Simulation summary

We ran r2SCAN on TeO2 (space group C2, no. 5) (pressurized to 6 GPa) and found that its lowest optical phonon at the zone centre (negative if imaginary) is 125.8 cm⁻¹.
We ran PBEsol on PbClBr (space group P4/nmm, no. 129) and found that its lowest optical phonon at the zone centre (negative if imaginary) is 28.12 cm⁻¹.
When HfPtNiZn (space group F-43m, no. 216) (biaxial ε∥ = +1%, (111) plane) is calculated with r2SCAN, the lowest optical phonon at the zone centre (negative if imaginary) is 99.80 cm⁻¹.
We ran BEEF-vdW on Cs2CaH2F2 (space group I4/mmm, no. 139) (pressurized to 4 GPa) and found that its lowest optical phonon at the zone centre (negative if imaginary) is 55.86 cm⁻¹.
We ran r2SCAN on Ag2InGaSe2Te2 (space group C2, no. 5) and found that its lowest optical phonon at the zone centre (negative if imaginary) is 23.08 cm⁻¹.
We ran r2SCAN on AlIn3P2AsSb (space group P1) (-1% uniaxial strain along [010]) and found that its lowest optical phonon at the zone centre (negative if imaginary) is 60.62 cm⁻¹.
When In4GaP2Sb3 (space group R3m, no. 160) (biaxial ε∥ = +2%, (0001) plane) is calculated with SevenNet-l3i5+D3(BJ) (machine-learned potential), the lowest optical phonon at the zone centre (negative if imaginary) is 21.71 cm⁻¹.
When CdZn3SiO6 (space group R3m, no. 160) is calculated with PBEsol, the lowest optical phonon at the zone centre (negative if imaginary) is 35.50 cm⁻¹.
When Ir7Rh2 (space group P-31m) is calculated with HSE06, the lowest optical phonon at the zone centre (negative if imaginary) is 102.1 cm⁻¹.
We ran PBEsol on Ag2ScF5 (space group Immm) (at 6 GPa) and found that its lowest optical phonon at the zone centre (negative if imaginary) is 74.51 cm⁻¹, its mean electronic relative permittivity is 3.320 and its long-wavelength refractive index (mean over directions) is 1.822.
We ran MACE-MPA-0 (machine-learned potential) on Lu4S (space group R-3m, no. 166) and found that its lowest optical phonon at the zone centre (negative if imaginary) is 29.61 cm⁻¹.
We ran PET-OMat-S (machine-learned potential) on ordered Sc0.8Ga0.2N (space group C2/m, no. 12) and found that its lowest optical phonon at the zone centre (negative if imaginary) is 102.0 cm⁻¹.
When Mo2Ni (space group I4/mcm) (on the lattice of Ta2Ni) is calculated with PET-OMat-S (machine-learned potential), the lowest optical phonon at the zone centre (negative if imaginary) is 88.86 cm⁻¹.
We ran HSE06 on LiTi2As3 (space group P-4m2, no. 115) and found that its lowest optical phonon at the zone centre (negative if imaginary) is 87.46 cm⁻¹.
When Rb4Li2BiSb (space group Amm2, no. 38) (ε = +3% along [001], all other strain components zero) is calculated with HSE06, the lowest optical phonon at the zone centre (negative if imaginary) is 40.23 cm⁻¹.
We ran r2SCAN on Nb2VMn3 (space group P4/mmm, no. 123) and found that its lowest optical phonon at the zone centre (negative if imaginary) is 107.7 cm⁻¹.